{"compound": "tetragonal ordered Cd0.8Hg0.2Te", "space_group": "#119", "system": "neutral Cd vacancy defect (Vac(Cd)) (site 2 of 2), 30-atom host supercell, chemical potentials taken from the elemental phases", "method": "PBEsol", "energy of formation [eV]": 2.42}
{"compound": "FePd2Zn", "system": "(110) film, thickness t ≈ 8 Å", "method": "HSE06", "WF [eV]": 4.43}
{"compound": "monoclinic Ti2TaSiGe5", "space_group": "#5", "method": "HSE06", "N(E) within ~0.4 eV of EF [states/eV per atom]": 0.260, "excess enthalpy over a mechanical mixture of C222 Ti2TaGe6 and C222 Ti2TaSi6 [meV atom⁻¹]": 7.542}
{"compound": "tetragonal TiTaRu6", "space_group": "#123", "system": "neutral antisite Ta on the Ru sublattice (Ta(Ru)) (next to 8 Ru and 4 Ti), 32-atom host supercell, chemical potentials taken from the elemental phases", "method": "HSE06", "remark": "doubtful: it includes the strain energy of another functional's geometry", "energy of formation [eV]": -1.34}
{"compound": "monoclinic Cs2CaCd2O4", "space_group": "#12", "system": "F substituting for O (F(O)) (6-fold site), 1 in every 12 substituted", "method": "PBEsol", "computed widest gap in the density of states around EF [eV]": 1.203, "computed gap between the highest occupied and lowest unoccupied levels [eV]": 0.000}
{"compound": "tetragonal CaAgAsO4", "space_group": "#82", "system": "neutral F interstitial defect (F(i)), supercell size: 28 atoms", "method": "r2SCAN", "net spin magnetic moment per cell [μ_B]": 1, "highest spin magnetic moment among all atomic sites [μ_B]": 0.440}
{"compound": "cubic ZrPtIn", "space_group": "#216", "method": "LDA", "remark": "doubtful: the average over energy may be far from the value at the Fermi level itself, and can even change the other way", "N(E) within ~0.4 eV of EF [states/eV per atom]": 1.224}
{"compound": "trigonal Sr2In", "space_group": "#157", "system": "Hg substituting for In (Hg(In)) (6-fold site), 1 in every 9 substituted", "method": "HSE06", "remark": "doubtful: it relaxed to a cell whose proportions differ from the given one's by over 8%", "N(E) within ~0.4 eV of EF [states/eV per atom]": 0.753}
{"compound": "ZnSe", "space_group": "R3m", "system": "Ag substituting for Zn (site 1 of 3), 1 in 12", "method": "HSE06", "computed widest gap in the density of states around EF [eV]": 2.051, "computed gap between the highest occupied and lowest unoccupied levels [eV]": 0.000, "observed": "undoped ZnSe (zincblende, F-43m): band gap = 2.67 eV"}
{"compound": "monoclinic Li2TaO3(010) surface", "space_group": "#12", "system": "8.8 Å thick", "method": "PBEsol", "ionization potential [eV]": 3.90}
{"compound": "hexagonal Ti4SnBiN2(11-20) surface", "space_group": "#187", "system": "6.4 Å thick", "method": "PBEsol", "surface energy γ [J/m2]": 1.54}
{"compound": "FePt2Zn", "space_group": "P4/mmm", "system": "(110) surface, 5.9 Å film", "method": "SevenNet-0 (machine-learned potential)", "surface energy γ [J/m2]": 1.14}
{"compound": "trigonal BaBi2O6", "space_group": "#162", "method": "vdW-DF", "remark": "doubtful", "hole eff. mass (directional harmonic avg.) [mₑ]": 4.103}
{"compound": "tetragonal BaMg2AgGa", "space_group": "#107", "method": "MACE-MPA-0 (machine-learned potential)", "remark": "without LO-TO splitting", "top zone-centre optical mode [cm⁻¹]": 202}
{"compound": "monoclinic PtPdTe2Se2", "space_group": "#7", "system": "I substituting for Te (I(Te)) (next to 1 Pd, 2 Pt and 1 Se), 1 in every 8 substituted", "method": "PET-OMAD-S (machine-learned potential)", "substitution energy E_sub [eV]": 0.39}
{"compound": "Y5ErO9", "space_group": "P31m", "system": "middle pair", "method": "HSE06", "net spin magnetic moment per cell [μ_B]": 6, "highest spin magnetic moment among all atomic sites [μ_B]": 2.966}
{"compound": "trigonal Sn3Sb2Se6(10-10) surface", "space_group": "#162", "system": "12.1 Å thick", "method": "r2SCAN", "remark": "doubtful: the cell's symmetry or starting geometry may have kept it from a lower structure", "N(E) within ~0.2 eV of EF [states/eV per atom]": 0.180}
{"compound": "orthorhombic CaO2(010) surface", "space_group": "#33", "system": "5.4 Å thick", "method": "HSE06", "surface energy γ [J/m2]": 1.40}
{"compound": "tetragonal La2O(110) surface", "space_group": "#123", "system": "5.1 Å thick", "method": "PBEsol", "N(E) within ~0.2 eV of EF [states/eV per atom]": 0.926}
{"compound": "tetragonal AgCuHgSiSe4", "space_group": "#82", "method": "vdW-DF2", "computed gap between the highest occupied and lowest unoccupied levels [eV]": 0.000}
{"compound": "orthorhombic Cu3NiO4", "space_group": "#69", "method": "r2SCAN-L", "remark": "doubtful: it includes the strain energy of another functional's geometry", "excess enthalpy over a mechanical mixture of P42/mmc CuO and P42/mmc NiO [meV atom⁻¹]": -9.620}
{"compound": "hexagonal CaPd2Sn", "space_group": "#194", "method": "SevenNet-0 (machine-learned potential)", "elastic stiffness c44 [GPa]": 22.97, "ν_VRH": 0.340, "polycrystalline longitudinal sound velocity [km/s]": 3.778, "aggregate shear-wave velocity VS [km/s]": 1.861, "Debye temperature from elastic constants [K]": 225.3}
{"compound": "BaVAsO6", "space_group": "P312", "system": "(11-20) surface, 10.0 Å film", "method": "PBEsol", "surface energy γ [J/m2]": 0.33}
{"compound": "brownmillerite-type Ca2Al2O5", "system": "Pd substituting for Ca (Pd(Ca)), 1 in every 8 substituted", "method": "PBEsol+DMFT", "largest screened d-shell local moment in the paramagnetic phase [μ_B]": 1.690, "largest instantaneous d-shell moment m_inst [μ_B]": 1.765}